Calculated properties

EAM (force field) predicts that the Fe1 Ni2 Pt1 (110) surface (Pmmm) (4.2-Å-thick slab) has a surface energy per unit area of 2.22 J/m².
LDA predicts that a 2D form of α-SnO (2-layer slab) has a VBM depth below vacuum of 4.70 eV. Experimentally, SnO (P4/nmm) has an ionisation energy of 4.65 eV (film, p-type, measured in air, photoelectron spectroscopy in air).
PBE+D2 predicts that a sheet of O1-NiO2 (P-3m1) (3 layers) has an electron affinity of 7.05 eV.
LCBOP (force field) gives a neutral vacancy (Va<sub>C</sub>) (site 1 of 2) in graphite (C) (P6<sub>3</sub>/mmc) (biaxially strained by +3% in the (0001) plane, supercell of 48 atoms, pure-element chemical potentials) (remark: doubtful: it includes the strain energy of another functional's geometry) an E<sub>f</sub> of 7.11 eV.
LDA gives the Cr2 Sb1 Te1 (11-20) surface (P-6m2) (8.0-Å-thick slab) a magnetization M of 1.51 Bohr magnetons per atom.
r2SCAN+rVV10 gives a Sb dopant on a W site (Sb<sub>W</sub>) (next to 6 Se) in Mo1 Se2 Te2 W1 (P3m1) (16.7% Sb substitution) (remark: doubtful) a net spin magnetic moment per cell of 0.176 μB and a maximum atom-resolved spin moment of 0.056 μB.
SevenNet-0+D3(BJ) (machine-learned potential) gives a 2D form of 3R-WS<sub>2</sub> (3-layer slab) a cleavage energy E<sub>cl</sub> of 0.53 J/m².
PBE gives a neutral Si vacancy in NiSi2 (I4/mcm) (under +0.8% of biaxial strain in the (001) plane, 24-atom cell, Si-rich) (remark: doubtful: it includes the strain energy of another functional's geometry) an E<sub>f</sub> of 0.27 eV.
PBE predicts that Co1 Mo1 Ti1 (Ima2) has a D(E) averaged from about 0.4 eV below to about 0.4 eV above E<sub>F</sub> of 1.074 states/eV per atom.
LDA predicts that RhPt (P4/mmm) has an out-of-plane (c-axis) ρλ product of 3.072 10⁻¹⁶ Ω m².
GFN1-xTB (tight binding) gives Al2 As5 Ga4 P1 (P1) a longitudinal acoustic velocity (polycrystalline average) of 4.787 km s⁻¹, an aggregate shear-wave velocity V<sub>S</sub> of 2.653 km s⁻¹ and a Debye temperature from elastic constants of 309.8 K.
PBEsol predicts that As1 Br2 K1 Sn2 (P-6m2) has a cell volume per atom of 30.1 Å^3/atom.